{"formula": "PoBiBr", "sg": "P3m1", "xc": "rVV10", "effective mass of electrons [m_0]": 0.11}
{"formula": "Ba3SiS4O", "sg": "R3m", "xc": "r²SCAN+D3(BJ)", "effective mass of electrons [m_0]": 0.73}
{"formula": "PbSnTe2", "sg": "Amm2", "case": "nanosheet, layer count 1", "xc": "rSCAN", "effective mass of electrons [m_0]": 0.11}
{"formula": "CsRbSr2Sb2", "sg": "P4mm", "xc": "r²SCAN+D4", "effective mass of electrons [m_0]": 0.25}
{"formula": "Mg3HfZr2N6", "sg": "C2/m", "xc": "r²SCAN", "remark": "doubtful", "effective mass of electrons [m_0]": 0.37}
{"formula": "MgZn5Se4Te2", "sg": "P31m", "xc": "HISS", "effective mass of electrons [m_0]": 0.16}
{"formula": "HgAl3GaSb4Te", "sg": "Pm", "xc": "GGA-PBEsol", "effective mass of electrons [m_0]": 0.04}
{"formula": "KNaCa2Br6", "sg": "R3", "xc": "DFT-LDA", "effective mass of electrons [m_0]": 0.33}
{"formula": "CsLi2Sb", "sg": "Pmmn", "xc": "GGA-PBEsol", "effective mass of electrons [m_0]": 0.24}
{"formula": "Sc2Zr2O7", "sg": "C2/m", "xc": "r²SCAN", "effective mass of electrons [m_0]": 0.85}
{"formula": "Li2PtO3 (lithium platinate)", "sg": "C2/m", "xc": "HISS", "effective mass of electrons [m_0]": 1.30}
{"formula": "RbTlI2", "sg": "R-3m", "xc": "HSE", "effective mass of electrons [m_0]": 0.43}
{"formula": "Y2SSe2", "sg": "R3m", "xc": "r²SCAN+D3(BJ)", "remark": "doubtful", "effective mass of electrons [m_0]": 0.72}
{"formula": "SnAu2F8", "sg": "P-1", "case": "nanosheet, layer count 1", "xc": "HSE06+D3(BJ)", "remark": "doubtful", "effective mass of electrons [m_0]": 2.48}
{"formula": "SrYAgSSe2", "sg": "Cmcm", "xc": "r²SCAN+rVV10", "effective mass of electrons [m_0]": 0.63}
{"formula": "Mg2Cd3S4Te", "sg": "R3m", "xc": "HISS", "effective mass of electrons [m_0]": 0.22}
{"formula": "GeBiSbSe4", "sg": "Pm", "xc": "rev-vdW-DF2", "remark": "doubtful: the gap is so narrow that the bands may be inverted", "effective mass of electrons [m_0]": 0.18}
{"formula": "Cd5SeTe4", "sg": "I-4m2", "xc": "r²SCAN", "effective mass of electrons [m_0]": 0.09}
{"formula": "HfRe2S3Se2Te", "sg": "Cm", "xc": "vdW-DF2", "effective mass of electrons [m_0]": 1.35}
{"formula": "Fr2NiCl6", "sg": "Fm-3m", "xc": "EV93", "effective mass of electrons [m_0]": 1.70}
{"formula": "Cs2CaZn2SeS3", "sg": "Cm", "xc": "r²SCAN", "effective mass of electrons [m_0]": 0.31}
{"formula": "Sr2Sc2Ag2TeSe5", "sg": "Cm", "xc": "r²SCAN+rVV10", "effective mass of electrons [m_0]": 0.82}
{"formula": "MgBrAt", "sg": "C2/m", "case": "sheet, 1 layer", "xc": "optPBE-vdW", "effective mass of electrons [m_0]": 0.27}
{"formula": "Ga2TeSe", "sg": "C2/m", "xc": "DFT-LDA", "effective mass of electrons [m_0]": 0.12}